First-principles data

| Compound | Case | Theory | Remark | Spin-up minus spin-down s-electron count in the atomic PAW sphere [electrons] | p-projected spin density integrated over the atomic PAW sphere [electrons] |
|---|---|---|---|---|---|
| amorphous InGaZnO4 generated with a cooling rate of 3 K/ps | O atom (neighbours Zn at 1.87 Å (which has 3 O), In at 2.15 Å (5 O), In at 2.16 Å (4 O), Zn at 2.40 Å (5 O); 3.57 Å from the defect) at an O vacancy (charge +1; the missing O was bonded to 1 In, 1 Ga and 1 Zn; nearest metals In at 2.0 Å, Zn at 2.0 Å, Ga at 2.6 Å, Ga at 3.2 Å and In at 3.8 Å) | LAK on r²SCAN geometries | a learned potential made the glass; it may ionize in a larger cell; this form is never the stable one in HSE06 | 0.005 | 0.026 |